According to r²SCAN, a hydrogen interstitial in CoPd$_2$ (P4/nmm, No. 129) has a H binding energy (one added atom) of 0.18 eV, a volume occupied by a single inserted H atom of 4.0 Å3, a difference in total cell magnetic moment (with minus without one interstitial H atom) of -1 Bohr magnetons and a decrease in total magnetic moment on adding one H atom of 1.00 Bohr magnetons.

At the r²SCAN level, the (110) surface of ZrGe7O16 (Immm) shows a surface energy of 1.03 J/m^2.

According to r²SCAN, Zn$_2$PN$_3$ (Cmc2$_1$, No. 36) has a total magnetic moment per atom of 0.00 μB per atom.

According to r²SCAN, the (10-13) surface of Hf7B10N2 (P-6m2) has a surface energy of 3.19 J/m^2.

At the r²SCAN level, BaSrScGaSnO$_3$ (100) (P4/nmm, No. 129) shows a surface energy of 0.75 J/m^2.

According to r²SCAN, W$_5$Mo$_2$Ge$_2$ (I4/mmm, No. 139) has an E$_{form}$ of -0.03 eV atom⁻¹.

At the r²SCAN level, Rb$_2$CuSb (Cmcm, No. 63) shows a bulk modulus B of 17 GPa.

According to r2SCAN+rVV10, a neutral vacant tellurium site in CsIn$_2$Al$_2$Sb$_3$Te$_2$ (P$\bar{4}$m2, No. 115) (Te-rich) has a formation energy E$_f$ of 3.25 eV.

According to r²SCAN, Ba$_4$Nb$_6$O$_{19}$ (I23, No. 197) has an E$_{form}$ of -3.09 eV atom⁻¹.

According to r²SCAN, Os$_2$Al$_3$ (I4/mmm, No. 139) has a lowest energy change on exchanging the positions of two dissimilar atoms of 2.06 eV.

According to r2SCAN+rVV10, Rb$_2$Ba$_3$Si$_4$Te$_4$O$_{24}$ (R$\bar{3}$, No. 148) has a ⟨γ⟩_Wulff of 0.52 J/m^2, a surface area fraction of the dominant form on the equilibrium crystal shape of 67 %, a degree of flatness of the equilibrium particle shape of 3.96, an elongation of the equilibrium crystal habit of 1, an equilibrium crystal shape (ECS) sphericity Ψ of 0.67 and a formation energy of a 5 nm nanoparticle of -2.157 eV atom⁻¹.

According to r²SCAN, Ba$_2$TiO$_4$ (I4/mmm, No. 139) has a bulk modulus B of 114 GPa.

According to r²SCAN, Co$_{12}$Pt$_{17}$ (I$\bar{4}$3m, No. 217) has a mean atomic volume of 13.7 Å³ per atom.

At the r2SCAN+rVV10 level, KSe$_4$S$_5$ (P$\bar{1}$, No. 2) shows a mass density of 3.20 g/cm^3 and an atomization energy per atom of 2.90 eV atom⁻¹.

At the RPBE level, the (001) surface of ScCo2NiB (P4/mmm) shows an energy of nitrogen adsorption with the revised Perdew–Burke–Ernzerhof (RPBE) functional of -1.24 eV.

According to r²SCAN, InZr$_4$N$_4$ (I4/mmm, No. 139) has a mean atomic volume of 15.1 Å³ per atom.

According to r²SCAN, Mn$_2$Pd$_5$In (Pbam, No. 55) has an E$_{form}$ of -0.53 eV atom⁻¹.

At the the study of doping limits (r2SCAN+rVV10, against HSE06's band edges) level, HgCdP$_4$ (P2$_1$/c, No. 14) shows a p-type dopability limit above the valence band edge of -0.76 eV.

According to r²SCAN, Ca2Co20CuB6 (Fm-3m, no. 225) has a total magnetic moment per atom of 0.99 μB per atom.

According to r²SCAN, VNi$_{20}$Al$_2$B$_6$ (F$\bar{4}$3m, No. 216) has a mean atomic volume of 9.6 Å³ per atom.

According to r2SCAN+rVV10, MgSc$_2$Te$_4$ (Pnma, No. 62) has a mass density of 4.85 g/cm^3, an energy above the convex hull of competing phases of 45 meV atom⁻¹ and an atomization energy per atom of 4.17 eV atom⁻¹.

At the r²SCAN level, MoRe4C3 (P-6m2) shows a total magnetic moment per atom of 0.00 μB per atom.

According to r²SCAN, AgSbO$_3$ (Pnn2, No. 34) has an E$_{form}$ of -1.10 eV atom⁻¹.

According to r2SCAN+rVV10, In$_2$HfI$_6$ (P2$_1$/c, No. 14) has a total magnetic moment per atom of 0.00 μB per atom.

According to r²SCAN, K$_2$Li$_6$CeO$_6$ (R$\bar{3}$, No. 148) has a shear modulus of elasticity of 30 GPa and a Young's modulus of elasticity of 73 GPa.

At the r²SCAN level, Li$_2$B$_6$O$_9$F$_2$ (13$\bar{1}$) (Cc, No. 9) (remark: perhaps lowered by a distortion) shows a surface energy of 0.62 J/m^2.

According to r²SCAN, barium tetragermanate-type BaSi$_4$O$_9$ (11$\bar{2}$1) (P321, No. 150) has a surface energy of 1.17 J/m^2.

At the r2SCAN+rVV10 level, Na2SrO2 (P-3m1) shows a mean atomic volume of 14.9 Å³ per atom.

According to r2SCAN+rVV10, MgBe2Te3 (Cmc21) has a theoretical smallest direct band-gap energy E$_g$,dir of 2.95 eV.

According to HSE06, Mg$_5$O$_4$(OH)F (P$\bar{3}$m1, No. 164) has a theoretical band gap of 2.93 eV.

At the r²SCAN level, Ca$_2$Ru$_3$O$_8$ (R3m, No. 160) shows a total magnetic moment per atom of 0.00 μB per atom.

At the HSE06 level, AuInO$_2$ (P6$_3$/mmc, No. 194) shows a theoretical smallest direct band-gap energy E$_g$,dir of 2.47 eV and a theoretical E$_{gap}$ with SO coupling of 0.96 eV.